trigonal TiTe2(0001)/WC-type ZrTe(11-20) by r2SCAN+rVV10 -> work of separation W_sep 0.899 J m⁻², smallest cross-interface atomic separation 3.07 Å, contact potential difference Φ(TiTe2) − Φ(ZrTe) 1.37 eV
B2 PrMg(111)/trigonal SrMg2Bi2(0001) by r2SCAN+rVV10 (remark: this method failed a lab check: work of separation) -> work of separation W_sep 1.54 J m⁻²
rhombohedral Bi2Se3(0001)/hexagonal MoTe2(0001) by r2SCAN+rVV10 -> work of separation W_sep 0.269 J m⁻², smallest cross-interface atomic separation 3.65 Å, interfacial dipole shift 0.0988 eV
cubic GeTe(100)/tetragonal SnO2(100) by r2SCAN+rVV10 -> work of separation W_sep 0.468 J m⁻², smallest cross-interface atomic separation 1.86 Å, interfacial dipole shift -1.12 eV
rhombohedral ZnGeO3(0001)/rhombohedral Al2O3(0001) by r2SCAN+rVV10 -> work of separation W_sep 2.73 J m⁻², smallest cross-interface atomic separation 2.09 Å, interfacial dipole shift -1.40 eV
P63/mmc Ti(10-10) on I41/amd Mo2N(001) by r2SCAN+rVV10 -> work of separation W_sep 4.87 J m⁻², smallest cross-interface atomic separation 2.00 Å, contact potential difference Φ(Ti) − Φ(Mo2N) 0.145 eV
P4/mmm FeNi(001) on Pm-3m ThRh3(100) by r2SCAN+rVV10 -> work of separation W_sep 5.21 J m⁻², smallest cross-interface atomic separation 2.49 Å, contact potential difference Φ(FeNi) − Φ(ThRh3) -0.0314 eV
hexagonal Sr(0001)/orthorhombic Y3Ge4(001) by r2SCAN+rVV10 -> work of separation W_sep 1.62 J m⁻², smallest cross-interface atomic separation 3.04 Å, contact potential difference Φ(Sr) − Φ(Y3Ge4) -1.69 eV